First-principles data

At the HSE06 on r²SCAN geometries level, an O vacancy (charge +1; the missing O was bonded to 1 In and 2 Ga; nearest metals Ga at 1.7 Å, In at 2.2 Å, Ga at 2.5 Å, Zn at 3.0 Å and Ga at 3.5 Å) in amorphous InGaZnO4 of low density (5.53 g/cm³) (remark: not checked against measurements; a learned potential made the glass; it may ionize in a larger cell; this form is never the stable one in HSE06) shows a root-mean-square width of the entire electron spin resonance spectrum arising from indium, gallium and hydrogen hyperfine interactions of 103.5 mT, an rms width of the whole ESR spectrum from In, Ga and H hyperfine coupling with the dominant nucleus omitted of 72.4 mT and a spin participation ratio (as a fraction of a cell of about 170 atoms) of 0.037.